DFT results

- Ag4(SO4)Te (P213): r2SCAN shear modulus 16 GPa, Young's modulus 43 GPa
- TbB (R-3m): r²SCAN+D4 shear modulus 37 GPa, Young's modulus 95 GPa
- Al4Ta2Zr (I4/mmm): r2SCAN shear modulus 100 GPa, Young's modulus 244 GPa
- CdCuAgSiS4 (Pc): r²SCAN+rVV10 shear modulus 22 GPa, Young's modulus 60 GPa
- Zr7WMo8O32 (I-42m): r²SCAN+U shear modulus 145 GPa, Young's modulus 370 GPa
- AuNb2Ta (Cmmm): r2SCAN shear modulus 58 GPa, Young's modulus 158 GPa
- Bi3Nd (I4/mmm): r²SCAN+rVV10 shear modulus 11 GPa, Young's modulus 30 GPa
- ZrHf3N (Pmn21): r2SCAN shear modulus 74 GPa, Young's modulus 187 GPa
- Cu8Sr7BaF32 (I422): r²SCAN+U shear modulus 26 GPa, Young's modulus 69 GPa
- AgK3F6 (P21/c): r2SCAN shear modulus 13 GPa, Young's modulus 34 GPa
- CaBe2Ge2-type Ir2NdSi2: r2SCAN shear modulus 73 GPa, Young's modulus 194 GPa
- Cs3Bi7Se12 (Cm): r2SCAN shear modulus 16 GPa, Young's modulus 40 GPa
- Pt2Ba3Sb3 (Cmcm): r2SCAN shear modulus 24 GPa, Young's modulus 62 GPa
- ZrWSi (Pnma): PBEsol shear modulus 113 GPa, Young's modulus 287 GPa
- LaPdIn5 (P4/mmm): r2SCAN shear modulus 32 GPa, Young's modulus 82 GPa
- cobalt carbodiimide (P63/mmc): r²SCAN+U shear modulus 37 GPa, Young's modulus 101 GPa